Computed values

## H* transfer to an acac ligand of Ir(acac)2* giving Ir(acac)* + Hacac* on Ir(100), Hacac: acetylacetone (enol), acac: acetylacetonate
rev-vdW-DF2 results
remark: the saddle is only one stage's, and another may be higher; the barrier may be far too high, as the path may not begin at the reactant's lowest pose; DFT didn't follow the whole path; the saddle is mainly another motion than the bond's breaking
Ir-O distance in the transition state (breaking bond): 2.07 Å
O-H distance in the transition state (forming bond): 0.99 Å
magnitude of the transition state's imaginary frequency (rigid slab): 10 cm-1
net Bader charge on the adsorbate in the transition state: 0.01 e
zero-point correction to the forward barrier: 0.17 eV